{"formula": "orthorhombic PtPd₄Ba", "sg": "No. 65", "xc": "DFT-r2SCAN", "minimum Pd–Pt interatomic distance [Å]": 2.68, "smallest palladium–palladium separation d_min [Å]": 2.72, "minimum Ba–Pd interatomic distance [Å]": 3.19}
{"formula": "Ti2AlGe3", "sg": "Amm2", "xc": "DFT-r2SCAN", "CIELAB lightness": 76, "a*": 0.00, "b* value": -1, "C*_ab": 1}
{"formula": "monoclinic InAu₆Hf", "sg": "No. 12", "xc": "DFT-r2SCAN", "ε′(633 nm)": -12, "imaginary part of the relative permittivity at 633 nm": 28}
{"formula": "Cs3PuF7", "sg": "Cm", "xc": "r2SCAN+U", "site-projected magnetic moment of Pu [μB]": 3.53}